DFT results

kotoite (Mg₃(BO₃)₂) (evaluated at temperature T = 600 K) was studied in r2SCAN meta-GGA, where its cubic anharmonicity of the forces at classical thermal amplitudes as a percentage of the harmonic term equals 19, its percent 4-phonon contribution to τ⁻¹ of heat-carrying phonons equals 10 and its off-diagonal contribution to lattice thermal conductivity in percent equals 13. Within HSE06 + SOC, holes in the valence band of orthorhombic LaSb₃O₉ (Cmcm) is found to have a thermopower at 600 K for a doping level of 1e+18 cm⁻³ of 701 μV/K, a thermopower at 600 K for a doping level of 1e+19 cm⁻³ of 502 μV/K, a thermopower at 600 K for a doping level of 1e+20 cm⁻³ of 304 μV/K and a thermopower at 600 K for a doping level of 1e+21 cm⁻³ of 113 μV/K.